{"compound": "Mo1 W4", "space_group": "I4/m", "system": "(100) surface, 7.0 Å film", "method": "DFT-HSE06", "density of states within about 0.2 eV of the Fermi energy [states/eV per atom]": 0.705}
{"compound": "YAl", "space_group": "Cmcm", "method": "r²SCAN-L", "density of states within about 0.2 eV of the Fermi energy [states/eV per atom]": 1.121, "mean Fermi speed [10⁵ m/s]": 2.770}
{"compound": "Co4 Ir3", "space_group": "P-1", "system": "(001) surface, 11.6 Å film", "method": "DFT-HSE06", "density of states within about 0.2 eV of the Fermi energy [states/eV per atom]": 0.402}
{"compound": "Ba1 Hg2", "space_group": "Imma", "method": "r²SCAN+D3(BJ)+SOC", "density of states within about 0.2 eV of the Fermi energy [states/eV per atom]": 0.658}
{"compound": "Bi2 Li3 Sm1", "space_group": "P-3m1", "system": "(11-20) surface, 4.7 Å film", "method": "DFT-PBEsol", "density of states within about 0.2 eV of the Fermi energy [states/eV per atom]": 1.822, "spin polarization ratio near the Fermi energy [%]": 78.40, "largest on-site spin moment [Bohr magnetons]": 5.607}
{"compound": "ThIrSi3", "space_group": "I4mm", "system": "(100) surface, 8.5 Å film", "method": "DFT-HSE06", "density of states within about 0.2 eV of the Fermi energy [states/eV per atom]": 0.239}
{"compound": "In1 Ni2 Pd1 Sb1", "space_group": "P3m1", "system": "(11-20) surface, 8.4 Å film", "method": "HSE12s", "density of states within about 0.2 eV of the Fermi energy [states/eV per atom]": 0.374}
{"compound": "Co1 Pt5", "system": "slab cut parallel to the (110) plane, about 8 Å thick ({100} on the underlying cubic axes), with Ni for the outermost Co", "method": "DFT-r2SCAN", "density of states within about 0.2 eV of the Fermi energy [states/eV per atom]": 1.144, "spin polarization ratio near the Fermi energy [%]": -20.87, "largest on-site spin moment [Bohr magnetons]": 2.238}
{"compound": "Sr2PdIn2", "space_group": "C2/m", "system": "(010) surface, 8.8 Å film", "method": "HSEsol", "density of states within about 0.2 eV of the Fermi energy [states/eV per atom]": 0.530}
{"compound": "neptunium tetrachloride", "space_group": "I4₁/amd", "system": "(110) surface, 11.6 Å film", "method": "DFT-PBEsol", "remark": "doubtful", "density of states within about 0.2 eV of the Fermi energy [states/eV per atom]": 1.391, "spin polarization ratio near the Fermi energy [%]": 100}
{"compound": "Cu5 Hf1 Sc4", "space_group": "P4/mmm", "method": "MS1", "density of states within about 0.2 eV of the Fermi energy [states/eV per atom]": 0.767}
{"compound": "WMo2Ge6", "space_group": "Immm", "system": "(010) surface, 8.2 Å film", "method": "DFT-HSE06", "density of states within about 0.2 eV of the Fermi energy [states/eV per atom]": 0.412}
{"compound": "Ba1 In5 Ir2", "space_group": "Immm", "system": "(010) surface, 11.8 Å film", "method": "DFT-PBEsol", "density of states within about 0.2 eV of the Fermi energy [states/eV per atom]": 0.542}
{"compound": "Au1 Zn2 Zr1", "space_group": "F-43m", "system": "(110) surface, 4.5 Å film", "method": "DFT-r2SCAN", "density of states within about 0.2 eV of the Fermi energy [states/eV per atom]": 0.678}
{"compound": "Al5 Co1 Ni1 Ru3", "space_group": "P4mm", "system": "(110) surface, 4.2 Å film", "method": "BEEF-vdW", "density of states within about 0.2 eV of the Fermi energy [states/eV per atom]": 1.033, "spin polarization ratio near the Fermi energy [%]": -22.18, "largest on-site spin moment [Bohr magnetons]": 1.156}
{"compound": "TiSnS3Se", "space_group": "Imm2", "system": "(110) surface, 5.0 Å film", "method": "DFT-r2SCAN", "density of states within about 0.2 eV of the Fermi energy [states/eV per atom]": 0.245}